Calculated properties

optB86b-vdW predicts that a bilayer of BiTeBr (Te-Bi-Br from the bottom) sliding from AbC AbC to AbC BcA stacking (sites lettered from the bottom, anions in capitals) (remark: not checked against measurements) has an a (fixed at the monolayer value) of 4.265 angstrom, a change in the electrostatic potential discontinuity, top-side minus bottom-side vacuum of 18.5 mV and a reversible 2D polarisation P⊥ (half the absolute change in perpendicular dipole moment per unit area) of 0.082 pC/m.
optB86b-vdW predicts that a bilayer of boron phosphide on MoSSe (S-Mo-Se from the bottom) sliding from AbA Ba to AbA Cb stacking (atomic planes listed from the bottom, A/B/C for anions, layers strained to share one in-plane unit cell) (remark: not checked against measurements) has an a of 3.218 angstrom, a change in the electrostatic potential discontinuity, top-side minus bottom-side vacuum of 86.3 mV and a reversible 2D polarisation P⊥ (half the absolute change in perpendicular dipole moment per unit area) of 0.382 pC/m.
optB86b-vdW gives a 5-layer stack of MoSe2 in AbA CaC AbA BcB CaC stacking (sites lettered from the bottom, anions in capitals) (remark: not checked against measurements) an a (fixed at the monolayer value) of 3.291 angstrom, a ΔV (top vacuum − bottom vacuum) of -104.9 mV and a 2D sheet polarization normal to the plane (positive toward the top) of -0.929 pC/m.
LDA predicts that In2S3 bilayer of the α-In2Se3 type, fourfold side down over fourfold side up, going from AcBbA BcCaB to AcBbA CaAbC stacking by sliding (in-plane lattice strained +2% along both axes, site letters run upward, cations lowercase and anions uppercase) (remark: not checked against measurements; a layer's own planes slip at some shifts, so it may keep its form only by symmetry) has a lattice parameter fixed to that of the isolated monolayer at the same strain of 3.901 angstrom, a change in the electrostatic potential discontinuity, top-side minus bottom-side vacuum of -64.8 mV, a reversible 2D polarisation P⊥ (half the absolute change in perpendicular dipole moment per unit area) of 0.287 pC/m and a peak shear stress between the layers of 428 MPa.
r2SCAN+rVV10 gives a HfSSe (S-Hf-Se from the bottom) on HfSe2 bilayer as its top layer slides from the AbC AbC into the AbC BcA stacking (atomic planes listed from the bottom, A/B/C for anions, layers strained to share one in-plane unit cell) (remark: not checked against measurements) an a of 3.716 angstrom, a biaxial strain Δa/a0 of the HfSe2 sheet of -0.85 %, a biaxial strain of the HfSSe (S-Hf-Se from the bottom) layer of 0.81 %, a magnitude of the electrostatic potential difference between the vacua on either side of a lone HfSSe layer on this lattice of 0.069 V, a change in the electrostatic potential discontinuity, top-side minus bottom-side vacuum of -48.9 mV and a reversible 2D polarisation P⊥ (half the absolute change in perpendicular dipole moment per unit area) of 0.217 pC/m.
optB86b-vdW predicts that the SnSSe-on-HfSe2 bilayer, with the SnSSe layer ordered Se-Sn-S upward, going from AbC AcB to AbC BaC stacking by sliding (atomic planes listed from the bottom, A/B/C for anions, layers strained to share one in-plane unit cell) (remark: not checked against measurements) has an a of 3.739 angstrom, a change in the electrostatic potential discontinuity, top-side minus bottom-side vacuum of -111.3 mV and a reversible 2D polarisation P⊥ (half the absolute change in perpendicular dipole moment per unit area) of 0.493 pC/m.
optB86b-vdW predicts that a bilayer of GaSe-type Ga2SSe (S-Ga-Ga-Se from the bottom) on H-MoTe2 sliding from AbA BaaB to AbA CbbC stacking (atomic planes listed from the bottom, A/B/C for anions, layers strained to share one in-plane unit cell) (remark: not checked against measurements) has an a of 3.596 angstrom, a change in the electrostatic potential discontinuity, top-side minus bottom-side vacuum of 0.2 mV and a reversible 2D polarisation P⊥ (half the absolute change in perpendicular dipole moment per unit area) of 0.001 pC/m.